Q: What does DD-r2SCANH with spin-orbit coupling give for K4Ag2InAlAs4 (space group I222)?
A: The theoretical bandgap is 1.44 eV.

Q: What does HSE06 give for ZnGa3HfN5 (space group R3m)?
A: The theoretical bandgap is 3.18 eV.